First-principles data

Formula; Space group; System; Theory; Remark; ¹⁷⁷Hf isotropic hyperfine parameter a_iso [MHz]; Dipolar ¹⁷⁷Hf hyperfine coupling constant T (A∥ = a_iso + 2T) [MHz]
HfO2; Pca21; Al on Hf's site next to Si on Hf's site, charge 0, spin 1/2, about C1 symmetry, nucleus: Hf with 7 O at 2.05 to 2.41 Å, 2.41 Å from the atom with the most spin; DD-PBE0 on HSE06 geometries; "a lower, rearranged state exists; the electron may be partly the host's own; the isotropic part lacks core polarization"; -9.13; -0.47